DFT results

N12-SX gives ordered Rb0.5K1.5NaAs in #156 (-3% strain along [11-20], no Poisson relaxation) a calculated band gap of 0.7 eV.